Calculated properties

r²SCAN run on Cl on O's site in amorphous InGaZnO4 of low density (5.24 g/cm³), charge -1, as a chloride ion, with two electrons trapped near it, with Cl bonded to Zn at 2.53 Å, In at 2.80 Å (remark: a learned potential made the glass; the ion has left its site, so it's more like an interstitial near a neutral vacancy) finished: highest harmonic vibrational frequency of the defect atoms (host fixed) = 204 cm-1, AIM charge q(Cl) of that atom = -0.71 e